Calculated properties

formula, case, method, remark, result
N2H⁺ formation from gas-phase N2H2 (e⁻ + N2H2 → N2H⁺ + H + 2e⁻), parent molecule: diazene, PBE0-D3(BJ)//ωB97X-D3(BJ), -, 0 K thermochemical limit for the reaction 10.99 eV
Ag at the Σ11 (332)[1-10] symmetric tilt grain boundary in bcc Mo, one solute atom per 0.93 nm², GGA-PBEsol, the same calculation in r2SCAN missed its lab check, "segregation energy at the most stable site, relative to a substitutional site in bulk Mo (negative = favorable segregation) -0.91 eV"
"trifluoroacetylacetone (enol) adsorbed on bare cubic TaN(100), distorted", associative (non-dissociative) adsorption at 0.65 nm⁻², r2SCAN+rVV10, "the thin slab distorts; the surface is metastable, as it has a lower form", adsorption-induced deformation energy of the surface 0.79 eV; deformation energy of the adsorbate 2.86 eV; ΔE_int of the deformed adsorbate and slab -7.66 eV; nonlocal vdW term of the adsorption energy -0.75 eV
a-SiO2 slab with a trimethylsilyloxy surface density of 2.1/nm² and a surface OH density of 2.1/nm², "etch step (*O)3Si(OSi(CH3)3) + HF(g) → (*O)3SiF + Si(CH3)3(OH)(g) (HF replacing OSi(CH3)3), at the Si atom initially coordinated to four O atoms at 1.59, 1.61, 1.65 and 1.65 Å, breaking the 1.59 Å bond, 1.45 nm² supercell", transition-state theory on rev-vdW-DF2//r2SCAN+rVV10, r2SCAN+rVV10 missed its lab check on barriers; one patch of a glass that a learned potential made; one site of one small amorphous model, log base 10 of the number of barrier crossings per second per open site from the gas at 25 °C and 1 Torr -7.5; log base 10 of the number of barrier crossings per second per open site from the gas at 250 °C and 1 Torr -3.2; log base 10 of the number of barrier crossings per second per open site from the gas at 600 °C and 1 Torr -0.8; log10 of the rate constant in s⁻¹ for passage from the adsorbed state through the TS at 25 °C -3.6; log10 of the rate constant in s⁻¹ for passage from the adsorbed state through the TS at 250 °C 3.5; log10 of the rate constant in s⁻¹ for passage from the adsorbed state through the TS at 600 °C 7.2
reaction RuCp2* → Ru(cyclo[CCHCHCHCH])(Cp)* + H* on Ru(0001) precovered with 1.9 (Cp) per nm², A = 1.59 nm², optB88-vdW//rev-vdW-DF2, the same calculation in rev-vdW-DF2 missed its lab check on clean surfaces' barriers; it binds differently on the clean surface, "transition-state energy relative to that on the clean surface, both referenced to the gas phase 0.14 eV"
amorphous In-Ga-Zn-O (In:Ga:Zn = 3:1:2), "Ga atom (bonded to 4 O; 3.51 Å from the defect) at interstitial H (charge +1; as a hydroxyl; nearest metals Ga at 2.7 Å, In at 2.8 Å, In at 2.8 Å, In at 2.8 Å and Zn at 2.9 Å)", LAK on r2SCAN geometries, such values missed their lab check; a learned potential made the glass; includes a lasting rearrangement of the glass, ⁷¹Ga quadrupolar coupling constant C_Q 27.2 MHz
TiO2 (rutile), "P42/mnm phase, (101) film, biaxial strain of 0%", r2SCAN+rVV10, not checked against measurements, average Ti bond length 1.954 Å; shortest bond distance involving titanium 1.945 Å; effective coordination number (ECoN) of Ti 6; maximum titanium offset with respect to its site in the ideal structure 0.00 Å; maximum oxygen offset with respect to its site in the ideal structure 0.00 Å
the gas-phase reaction Li(acac) → Li + acac, acac: acetylacetonato, a collision-limit estimate on CCSD(T)//PBE0-D3(BJ), not checked against measurements, upper limit of log10 k∞ (k∞ in s⁻¹) at 200 °C -35.5; upper limit of log10 k∞ (k∞ in s⁻¹) at 300 °C -26.3; upper limit of log10 k∞ (k∞ in s⁻¹) at 400 °C -19.8
Si, "C interstitial defect complexed with a N interstitial defect, charge 0, spin 1/2, about Cs symmetry, nucleus: Si with 4 Si at 2.32 to 2.36 Å, 3.36 Å from the atom with the most spin, mean of 2 alike", r2SCAN on HSE06 geometries, the isotropic part lacks core polarization, ²⁹Si isotropic hf coupling (A_xx + A_yy + A_zz)/3 -55.9 MHz; anisotropic ²⁹Si hyperfine constant b (A∥ = a + 2b) -5.08 MHz
the gas-phase ligand exchange YCl3 + AlH3 → YHCl2 + AlH2Cl, -, collision-limit rate theory on ωB97M-V//ωB97X-D3(BJ), "not checked against measurements; no saddle was found, and the real rate may be far lower; the pair may be trapped as a complex", common logarithm of an upper bound on the second-order rate coefficient in cm³ molecule⁻¹ s⁻¹ at 100 °C in the infinite-pressure limit -17.1; common logarithm of an upper bound on the second-order rate coefficient in cm³ molecule⁻¹ s⁻¹ at 200 °C in the infinite-pressure limit -15.1; common logarithm of an upper bound on the second-order rate coefficient in cm³ molecule⁻¹ s⁻¹ at 300 °C in the infinite-pressure limit -13.8; common logarithm of an upper bound on the second-order rate coefficient in cm³ molecule⁻¹ s⁻¹ at 400 °C in the infinite-pressure limit -12.8
the reaction CCC* → C2* + C* on Si-terminated TaSi2(10-12), -, optB88-vdW//rev-vdW-DF2, the same calculation in rev-vdW-DF2 missed its lab check; the surface itself rearranges, reaction barrier measured from the adsorbed reactant 1.87 eV
gas-phase protolysis Pt(MeCp)(CH3)3 + HCOOH → Pt(HCOO)(CH3)3 + MeCpH, MeCpH: 1-methylcyclopentadiene, ωB97X-D3(BJ), -, reaction entropy change ΔS at 298 K and a pressure of 1 bar 7.4 J/(mol K); ΔZPVE from reactants to products -1.8 kJ/mol